Calculated properties

Al2 As1 B1 P2 (100) surface (Imm2, no. 44), 7.3 Å slab / SCAN (remark: doubtful: it includes the strain energy of another functional's geometry) / surface formation energy 1.0 J m⁻²
F6 Rb2 Si1 (110) surface (Fm3̄m, no. 225), 9.1 Å slab / optB88-vdW (remark: doubtful: it includes the strain energy of another functional's geometry) / surface formation energy 0.4 J m⁻²
high-temperature clinoenstatite (MgSiO₃) (C2/c, no. 15), (001) face, 4.9 Å slab / PBEsol / surface formation energy 1.1 J m⁻²
Hf1 O4 Ti1 (100) surface (Pmn2₁, no. 31), 5.8 Å slab / PBEsol / surface formation energy 0.4 J m⁻²